{"formula": "Sr2CaF6", "sg": "Immm", "xc": "r2SCAN shifted to the HSE06 gap", "refractive index at long wavelengths": 1.46, "electronic permittivity": 2.14, "refractive index at 589 nm": 1.47, "birefringence at long wavelengths": 0.001, "birefringence at 589 nm": 0.001, "Abbe number": 110}
{"formula": "YMgO4B", "sg": "Pnma, no. 62", "xc": "r2SCAN shifted to the HSE06 gap", "refractive index at long wavelengths": 1.73, "electronic permittivity": 2.99, "refractive index at 589 nm": 1.75, "birefringence at long wavelengths": 0.016, "birefringence at 589 nm": 0.017, "Abbe number": 61}
{"formula": "WYSrBaO6", "sg": "P2, no. 3", "xc": "r2SCAN+U shifted to the HSE06 gap", "refractive index at long wavelengths": 2.21, "electronic permittivity": 4.86, "refractive index at 589 nm": 1.88, "birefringence at long wavelengths": 0.073, "birefringence at 589 nm": 0.266, "onset of direct absorption at 1 per μm [eV]": 1.60}
{"formula": "CsUOBr4", "sg": "C2/m", "xc": "r2SCAN+rVV10 shifted to the HSE06 gap", "refractive index at long wavelengths": 1.90, "electronic permittivity": 3.59, "refractive index at 589 nm": 1.95, "birefringence at long wavelengths": 0.126, "birefringence at 589 nm": 0.154, "Abbe number": 22}
{"formula": "Ba3SrMg2Si4O14", "sg": "Cm", "xc": "r2SCAN shifted to the HSE06 gap", "refractive index at long wavelengths": 1.65, "electronic permittivity": 2.74, "refractive index at 589 nm": 1.67, "birefringence at long wavelengths": 0.017, "birefringence at 589 nm": 0.018, "Abbe number": 64}
{"formula": "CdI2-type SiS2", "sg": "P-3m1", "xc": "r2SCAN+rVV10 shifted to the HSE06 gap", "refractive index at long wavelengths": 2.57, "electronic permittivity": 6.61, "refractive index at 589 nm": 2.69, "birefringence at long wavelengths": 0.259, "birefringence at 589 nm": 0.296, "onset of direct absorption at 1 per μm [eV]": 3.12}
{"formula": "HgCaCl2", "sg": "R-3m, no. 166", "xc": "r2SCAN+rVV10 shifted to the HSE06 gap", "refractive index at long wavelengths": 1.90, "electronic permittivity": 3.62, "refractive index at 589 nm": 1.98, "birefringence at long wavelengths": 0.098, "birefringence at 589 nm": 0.143, "Abbe number": 14}
{"formula": "NpCu2Ag2S4", "sg": "C2/m, no. 12", "xc": "r2SCAN shifted to the HSE06 gap", "refractive index at long wavelengths": 2.96, "electronic permittivity": 8.75, "refractive index at 589 nm": 3.45, "birefringence at long wavelengths": 0.282, "birefringence at 589 nm": 0.440, "onset of direct absorption at 1 per μm [eV]": 1.70}